Pt3S2Te3Se, 2D sheet by r2SCAN meta-GGA => computed energy band gap 0.61 eV
Mg5Pt2 in No. 15 by HISS => computed energy band gap 0.00 eV
YScAgCu in No. 99, (110)-oriented surface, thickness t = 11.9 Å by HSE06 hybrid DFT => computed energy band gap 0.00 eV
LaIrAl in No. 62 by optPBE-vdW => computed energy band gap 0.00 eV
Ti6MoCo5 in No. 65, (010)-oriented surface, thickness t = 12.5 Å by HSE06 hybrid DFT => computed energy band gap 0.00 eV
WCr in No. 221, (110)-oriented surface, thickness t = 6.4 Å by HSE06 hybrid DFT => computed energy band gap 0.00 eV
TaCo2NiSi5 in No. 156, (11-20)-oriented surface, thickness t = 7.6 Å by HSE06 hybrid DFT => computed energy band gap 0.00 eV
KHg4BiAs2 in No. 99 by HSE06 hybrid DFT => computed energy band gap 0.00 eV
BaO3 in No. 41 by HSE06 hybrid DFT => computed energy band gap 4.29 eV
Nb2Mo3Se10 in No. 8, 2D sheet, 1-layer slab by HSEsol => computed energy band gap 0.53 eV
Li2NbO3 in No. 12, (010)-oriented surface, thickness t = 4.4 Å by HSE06 hybrid DFT => computed energy band gap 3.61 eV
MnFeSi in No. 189, (10-10)-oriented surface, thickness t = 5.5 Å by HSEsol => computed energy band gap 0.00 eV
CuIn3 in No. 11, (010)-oriented surface, thickness t = 3.9 Å by HSE06 hybrid DFT => computed energy band gap 0.00 eV
Sc3NiZn2 in No. 65, (010)-oriented surface, thickness t = 13.7 Å by HSE06 hybrid DFT => computed energy band gap 0.00 eV
Pd4Au4Ag, (100)-oriented film, thickness: approx. 8 Å, indexing: ordered cell, substitution: Cu for outermost Au by HSE06 hybrid DFT => computed energy band gap 0.00 eV
AlB2-type MoB2, (11-20)-oriented surface, thickness t = 6.0 Å by r2SCAN meta-GGA => computed energy band gap 0.00 eV [measured: bulk MoB2 (hexagonal, P6/mmm): band gap = 0 eV (metallic, no gap)]
Y4Ge2N in I4/mmm, (001) surface, 7.5 Å film by DFT (PBEsol) => computed energy band gap 0.00 eV
HfMoAs in P-62m by SOGGA => computed energy band gap 0.00 eV
HfCu2Si2 in No. 139, (100)-oriented surface, thickness t = 5.5 Å by r2SCAN meta-GGA => computed energy band gap 0.00 eV
Mg2Cd8S6Te3Se in Pm by HSE06 hybrid DFT => computed energy band gap 1.31 eV
V4NiGa in Cmmm, (100) surface, 5.9 Å film by HISS => computed energy band gap 0.00 eV
CsKScInO4 in No. 2 by HSE06 hybrid DFT => computed energy band gap 4.13 eV
Mg5Hf3 in No. 123, (110)-oriented surface, thickness t = 8.8 Å by HSEsol => computed energy band gap 0.00 eV
MgPd5Ag4 in No. 123 by r2SCAN+rVV10 => computed energy band gap 0.00 eV